La2AsTe (R-3m) / r2SCAN+rVV10 / net magnetization 0.00 Bohr magnetons per atom
InAl₃Sb₄ (indium aluminum antimonide) (P4̄3m, #215), (110)-oriented surface / r2SCAN+rVV10 / E_surf 0.70 J m⁻²
AcCdPO (R3̄m, #166) / Boltzmann equation in r2SCAN / fractional contribution of intermode tunnelling to κph at T = 300 K from the phonon Boltzmann equation in r2SCAN 2.00 % / lattice thermal conductivity anisotropy κ_max/κ_min at 300 K (r2SCAN) 1.6 / minimum over directions of the r2SCAN lattice thermal conductivity (LTC) at 300 K 4.28 W/m-K / r2SCAN average phonon linewidth-to-frequency ratio at 300 K 1.9 % / κl,avg (300 K, phonon BTE, r2SCAN) 6.04 W/m-K
Ga₆GeAs₄Se₅ (C2, #5) / r2SCAN+rVV10 / energy above the convex hull of competing phases 42 meV atom⁻¹
BaAgScTe₃ (barium silver scandium telluride) (Pnma, #62) / HSE06 / computed smallest valence-to-conduction band separation at the same k-point 1.10 eV
YSi₂ (yttrium silicide) (P6/mmm, #191) / r²SCAN / heat of formation -0.54 eV atom⁻¹
In₃S₂ (indium sulfide) (C2/m, #12), temperature: 900, bands: hse06, carriers: holes, doping: 19 / strained cells' stresses (r2SCAN) / longitudinal modulus M passed to AMSET 33 GPa
PtAu₄ intermetallic (R3̄m, #166) / r²SCAN / heat of formation 0.01 eV atom⁻¹